First-principles data

With DFT-r2SCAN, we obtain for the 197Au Mössbauer spectrum of La6RuIr2Au (R3) an Au quadrupole splitting of -1.29 mm/s, an electric field gradient V_zz at Au of -12.2 ×10²¹ V/m² and an Au-site field-gradient asymmetry parameter of 0.00. With DFT-r2SCAN, we obtain for moganite-type aluminium orthophosphate (P2/c) (absolute temperature 600 K) a median group velocity of heat-carrying phonons along the direction of lowest thermal conductivity of 1.9 km s⁻¹ and a median relaxation time of heat-carrying phonons along the lowest-κ direction of 5.4 ps. With HSE06 with a spin-orbit shift, we obtain for monolayer PbBi2Te4 stacked on monolayer In2Se3-oct a computed energy gap of In2Se3-oct of 1.504 eV and a computed energy gap of PbBi2Te4 of 0.449 eV. Calculations on PaHfMoO6 (P-31c) with r2SCAN + spin-orbit coupling yield an anisotropy constant K of 0.76 MJ/m³ and an anisotropy energy E_ani of 0.56 meV per magnetic atom. Calculations on Ba2LaHfO6 (C2/m) with DFT-HSE06 yield a computed E_gap of 0.16 eV. Calculations on La3IrSn3Ge2 (P-62m) with DFT-r2SCAN yield a La-site field-gradient asymmetry parameter of 0.03, an electric field gradient V_zz at Ir of 5.91 ×10²¹ V/m² and an Ir-site field-gradient asymmetry parameter of 0.00. Calculations on Sc2PtAuGa4 (Amm2) with DFT-r2SCAN yield an electric field gradient V_zz at Pt of 11.7 ×10²¹ V/m², a Pt-site field-gradient asymmetry parameter of 0.09, an electric field gradient V_zz at Au of 11.7 ×10²¹ V/m², an Au-site field-gradient asymmetry parameter of 0.37, a magnitude of e²qQ/h at the Au site of 154 MHz and a max. NQR freq. (Au) of 78.9 MHz. With r2SCAN with HSE06 band edges, we obtain for Cl on O's site in RbTmO2 (R-3m) (remark: further charges may be stable; 4f levels left out) a donor level (+/0) above E_v of 5.12 eV. Calculations on Pd5Ag2Au2 (P-1) with DFT-r2SCAN yield an Ag-site field-gradient asymmetry parameter of 0.17, an electric field gradient V_zz at Au of -1.92 ×10²¹ V/m², an Au-site field-gradient asymmetry parameter of 0.67, a magnitude of e²qQ/h at the Au site of 25.5 MHz and a max. NQR freq. (Au) of 13.6 MHz. With HSE06 + spin-orbit coupling, we obtain for holes in lithium hexafluorobismuthate (R-3) (remark: The holes are so heavy that they may hop rather than move in bands, which the calculation assumes) a thermoelectric power (TEP) at 900 K with doping of 1e+18 per cubic centimetre of 949 uV/K, a thermoelectric power (TEP) at 900 K with doping of 1e+19 per cubic centimetre of 751 uV/K, a thermoelectric power (TEP) at 900 K with doping of 1e+20 per cubic centimetre of 552 uV/K and a thermoelectric power (TEP) at 900 K with doping of 1e+21 per cubic centimetre of 354 uV/K. Calculations on electrons in the conduction band of CaAl4Si2O10(OH)2 (Cc) with HSE06 + spin-orbit coupling yield a thermoelectric power (TEP) at 600 K with doping of 1e+18 per cubic centimetre of -476 uV/K, a thermoelectric power (TEP) at 600 K with doping of 1e+19 per cubic centimetre of -281 uV/K and a thermoelectric power (TEP) at 600 K with doping of 1e+20 per cubic centimetre of -110 uV/K. Calculations on TlCuHfSe3 (Cmcm) with r2SCAN + spin-orbit coupling (remark: The undoped crystal's own electrons and holes change the coefficient by 10 μV/K or more up to 10¹⁸ per cm³ at 600 K and up to 10¹⁹ at 900 K, and the second set's often at heavier doping and lower temperature too. Those values hang on the gap, and on giving electrons and holes the same relaxation time. r2SCAN usually makes a gap too narrow. HSE06 gives these bands a gap of 1.19 eV) yield an intrinsic electron or hole concentration at room temperature of 6.2e+13 cm^-3.